orthorhombic Pt₅Ga₃ (Cmmm, No. 65) was studied in r2SCAN, where its 5d-projected electron count per Pt site in the occupied bands equals 9.0, its DOS-weighted average of E − EF over occupied Pt 5d states equals -3.91 eV, its 4s-projected electron count per Ga site in the occupied bands equals 1.1, its DOS-weighted average of E − EF over occupied Ga 4s states equals -7.93 eV, its 4p-projected electron count per Ga site in the occupied bands equals 2.2 and its DOS-weighted average of E − EF over occupied Ga 4p states equals -5.27 eV. Within r2SCAN, orthorhombic Ag₅SiS₄ (Pmmn, No. 59) is found to have a 4d-projected electron count per Ag site in the occupied bands of 9.8, a DOS-weighted average of E − EF over occupied Ag 4d states of -4.40 eV, a 3p-projected electron count per Si site in the occupied bands of 2.2, a 3p-projected electron count per S site in the occupied bands of 4.8 and a DOS-weighted average of E − EF over occupied S 3p states of -4.27 eV. rhombohedral Ca₃ScAl₈ (R3m, No. 160) was studied in r2SCAN, where its 3d-projected electron count per Sc site in the occupied bands equals 1.9, its DOS-weighted average of E − EF over occupied Sc 3d states equals -1.39 eV, its 3p-projected electron count per Al site in the occupied bands equals 2.5 and its DOS-weighted average of E − EF over occupied Al 3p states equals -2.97 eV. tetragonal MnIrO₄ (I4₁md, No. 109) was studied in r2SCAN+U, where its 3d-projected electron count per Mn site in the occupied bands equals 4.8, its DOS-weighted average of E − EF over occupied Mn 3d states equals -4.95 eV, its 5d-projected electron count per Ir site in the occupied bands equals 6.6, its DOS-weighted average of E − EF over occupied Ir 5d states equals -3.82 eV, its 2p-projected electron count per O site in the occupied bands equals 4.9 and its DOS-weighted average of E − EF over occupied O 2p states equals -4.72 eV. tetragonal La₂Ag₄Ga₃Sn (P-4m2, No. 115) was studied in r2SCAN, where its 4s-projected electron count per Ga site in the occupied bands equals 1.3, its DOS-weighted average of E − EF over occupied Ga 4s states equals -6.28 eV, its 4p-projected electron count per Ga site in the occupied bands equals 2.4, its DOS-weighted average of E − EF over occupied Ga 4p states equals -2.34 eV, its 5s-projected electron count per Sn site in the occupied bands equals 1.4 and its DOS-weighted average of E − EF over occupied Sn 5s states equals -7.56 eV. Within r2SCAN, orthorhombic ThCoC₂ (Amm2, No. 38) is found to have a 6d-projected electron count per Th site in the occupied bands of 2.4, a DOS-weighted average of E − EF over occupied Th 6d states of -3.87 eV, a 5f-projected electron count per Th site in the occupied bands of 0.6, a DOS-weighted average of E − EF over occupied Th 5f states of -2.55 eV, a 3d-projected electron count per Co site in the occupied bands of 7.7 and a DOS-weighted average of E − EF over occupied Co 3d states of -2.17 eV. Within r2SCAN, trigonal Mg₂PdAl₆ (P-3m1, No. 164) is found to have a 4d-projected electron count per Pd site in the occupied bands of 9.4, a DOS-weighted average of E − EF over occupied Pd 4d states of -4.27 eV, a 3p-projected electron count per Al site in the occupied bands of 2.4 and a DOS-weighted average of E − EF over occupied Al 3p states of -3.79 eV. Within r2SCAN, monoclinic ZrCu₂Al₄ (P2₁/m, No. 11) is found to have a 4d-projected electron count per Zr site in the occupied bands of 3.4, a DOS-weighted average of E − EF over occupied Zr 4d states of -2.45 eV, a 3d-projected electron count per Cu site in the occupied bands of 9.7, a DOS-weighted average of E − EF over occupied Cu 3d states of -4.54 eV, a 3p-projected electron count per Al site in the occupied bands of 2.3 and a DOS-weighted average of E − EF over occupied Al 3p states of -4.03 eV. Mg2PSe (Cmmm) was studied in r2SCAN, where its 3p-projected electron count per P site in the occupied bands equals 4.5, its occupied P 3p band centre relative to the VBM equals -2.37 eV, its 4p-projected electron count per Se site in the occupied bands equals 5.4 and its occupied Se 4p band centre relative to the VBM equals -2.58 eV. tetragonal NaMg₄(AsO₄)₃ (I-42d, No. 122) was studied in r2SCAN, where its 4s-projected electron count per As site in the occupied bands equals 0.5, its occupied As 4s band centre relative to the VBM equals -8.07 eV, its 4p-projected electron count per As site in the occupied bands equals 1.2, its occupied As 4p band centre relative to the VBM equals -4.44 eV, its 2p-projected electron count per O site in the occupied bands equals 5.2 and its occupied O 2p band centre relative to the VBM equals -2.07 eV. orthorhombic Pr₂Pd₃Ge₅ (Ibam, No. 72) was studied in r2SCAN, where its 5d-projected electron count per Pr site in the occupied bands equals 2.2, its DOS-weighted average of E − EF over occupied Pr 5d states equals -2.75 eV, its 4d-projected electron count per Pd site in the occupied bands equals 9.2, its DOS-weighted average of E − EF over occupied Pd 4d states equals -3.99 eV, its 4s-projected electron count per Ge site in the occupied bands equals 1.4 and its DOS-weighted average of E − EF over occupied Ge 4s states equals -8.99 eV. Within r2SCAN, monoclinic AgMg(SO₄)₂ (C2/m, No. 12) is found to have a 4d-projected electron count per Ag site in the occupied bands of 9.4, an occupied Ag 4d band centre relative to the VBM of -2.67 eV, a 3p-projected electron count per S site in the occupied bands of 1.2, an occupied S 3p band centre relative to the VBM of -6.74 eV, a 2p-projected electron count per O site in the occupied bands of 4.9 and an occupied O 2p band centre relative to the VBM of -3.53 eV. Within r2SCAN+rVV10, C34H26 (P-1) is found to have a 2p-projected electron count per C site in the occupied bands of 3.1, an occupied C 2p band centre relative to the VBM of -5.77 eV, a 1s-projected electron count per H site in the occupied bands of 0.7 and an occupied H 1s band centre relative to the VBM of -6.40 eV. monoclinic C₃H₇ClN₆ (C2/m, No. 12) was studied in r2SCAN+rVV10, where its 2p-projected electron count per C site in the occupied bands equals 1.9, its occupied C 2p band centre relative to the VBM equals -6.68 eV, its 1s-projected electron count per H site in the occupied bands equals 0.5, its occupied H 1s band centre relative to the VBM equals -7.51 eV, its 2p-projected electron count per N site in the occupied bands equals 4.0 and its occupied N 2p band centre relative to the VBM equals -4.91 eV. Within r2SCAN, tetragonal CaIr₂AlSi (P4/nmm, No. 129) is found to have a 5d-projected electron count per Ir site in the occupied bands of 8.3, a DOS-weighted average of E − EF over occupied Ir 5d states of -3.19 eV, a 3p-projected electron count per Al site in the occupied bands of 2.1, a DOS-weighted average of E − EF over occupied Al 3p states of -3.90 eV, a 3p-projected electron count per Si site in the occupied bands of 2.9 and a DOS-weighted average of E − EF over occupied Si 3p states of -4.40 eV. Within r2SCAN, CaLaAuSn (F-43m) is found to have a 5d-projected electron count per La site in the occupied bands of 2.2, a DOS-weighted average of E − EF over occupied La 5d states of -2.61 eV, a 4f-projected electron count per La site in the occupied bands of 0.2, a DOS-weighted average of E − EF over occupied La 4f states of -1.61 eV, a 5d-projected electron count per Au site in the occupied bands of 9.7 and a DOS-weighted average of E − EF over occupied Au 5d states of -4.57 eV. orthorhombic Ti₃Sn₂O₁₀ (Cmm2, No. 35) was studied in r2SCAN, where its 2p-projected electron count per O site in the occupied bands equals 5.0 and its occupied O 2p band centre relative to the VBM equals -2.71 eV. YPt7P2 (I4/mmm) was studied in r2SCAN, where its 4d-projected electron count per Y site in the occupied bands equals 2.2, its DOS-weighted average of E − EF over occupied Y 4d states equals -3.86 eV, its 5d-projected electron count per Pt site in the occupied bands equals 8.9, its DOS-weighted average of E − EF over occupied Pt 5d states equals -3.99 eV, its 3p-projected electron count per P site in the occupied bands equals 3.5 and its DOS-weighted average of E − EF over occupied P 3p states equals -6.71 eV. Ba2CaMnV2F14 (C2/c) was studied in r2SCAN+U, where its 5p-projected electron count per Ba site in the occupied bands equals 6.0, its occupied Ba 5p band centre relative to the VBM equals -11.63 eV, its 3d-projected electron count per Mn site in the occupied bands equals 5.1, its occupied Mn 3d band centre relative to the VBM equals -2.06 eV, its 3d-projected electron count per V site in the occupied bands equals 2.9 and its occupied V 3d band centre relative to the VBM equals -2.36 eV. tetragonal RhPtGa₄ (I4₁/amd, No. 141) was studied in r2SCAN, where its 4d-projected electron count per Rh site in the occupied bands equals 8.4, its DOS-weighted average of E − EF over occupied Rh 4d states equals -2.82 eV, its 5d-projected electron count per Pt site in the occupied bands equals 9.0, its DOS-weighted average of E − EF over occupied Pt 5d states equals -4.01 eV, its 4s-projected electron count per Ga site in the occupied bands equals 1.1 and its DOS-weighted average of E − EF over occupied Ga 4s states equals -6.86 eV. Within r2SCAN, triclinic La₂Bi₇O₁₄ (P1, No. 1) is found to have a 5d-projected electron count per La site in the occupied bands of 1.1, an occupied La 5d band centre relative to the VBM of -2.94 eV, a 4f-projected electron count per La site in the occupied bands of 0.2, an occupied La 4f band centre relative to the VBM of -1.95 eV, a 6s-projected electron count per Bi site in the occupied bands of 1.6 and an occupied Bi 6s band centre relative to the VBM of -8.45 eV. Within r2SCAN, monoclinic CsK₃Zn₂Sn₂ (Pm, No. 6) is found to have a 5p-projected electron count per Cs site in the occupied bands of 6.0, an occupied Cs 5p band centre relative to the VBM of -9.93 eV, a 3p-projected electron count per K site in the occupied bands of 6.0, an occupied K 3p band centre relative to the VBM of -15.36 eV, a 3d-projected electron count per Zn site in the occupied bands of 10 and an occupied Zn 3d band centre relative to the VBM of -7.11 eV. Within r2SCAN, K2Zn3AlF12 (R-3m) is found to have a 3p-projected electron count per K site in the occupied bands of 6.0, a DOS-weighted average of E − EF over occupied K 3p states of -10.93 eV, a 3d-projected electron count per Zn site in the occupied bands of 9.8, a DOS-weighted average of E − EF over occupied Zn 3d states of -3.59 eV, a 3p-projected electron count per Al site in the occupied bands of 0.5 and a DOS-weighted average of E − EF over occupied Al 3p states of -3.76 eV. Within r2SCAN, rhombohedral RbAsF₆ (R-3, No. 148) is found to have a 2p-projected electron count per F site in the occupied bands of 5.6 and an occupied F 2p band centre relative to the VBM of -1.58 eV.